With r2SCAN, we obtain for Hf2Ti6CN3 in C2/m a ΔEf of -1.29 eV/atom.